Simulation summary

## HCl-modified H:Si(100)-(2×1) (5.1 added HCl/nm², originally one H per dimer atom), recoil ejection of Cl from the surface, outermost Cl atom with 1 Cl-Si bond to the surface, 4.585 eV recoil along the outward surface normal, 1.18 nm² cell, 0 K, single trajectory
r²SCAN molecular dynamics results
off-normal angle of the Cl₃Si trajectory as it gets clear of the surface: 54 deg
lateral KE of the ejected Cl₃Si as it comes clear: 0.13 eV
kinetic energy of Cl₃Si in its center-of-mass frame as it clears the surface: 0.91 eV
slab KE as the Cl₃Si fragment clears the surface: 0.26 eV
max atomic displacement (slab atoms, at the time of Cl₃Si escape): 1.43 Å